We ran r2SCAN on r2SCAN+rVV10 geometries on a freestanding rutile-type TiO2 (P42/mnm) nanosheet with (101) faces and a thickness of 6 cation layers (-2% equibiaxial strain, adsorbate-free) (remark: not checked against measurements; these methods wrongly put other TiO2 phases below rutile) and found that its energy relative to the bulk rutile (P42/mnm) phase without strain is 354.9 meV per cation and its energy of the equally strained crystal that it was cut from relative to the bulk rutile (P42/mnm) phase without strain is 39.3 meV per cation.